Simulation summary

PbSiGe2 (R3m) | MACE-MPA-0 (machine-learned potential) | wavenumber of the lowest-lying optical phonon at the Brillouin zone centre (negative if imaginary) 51.90 1/cm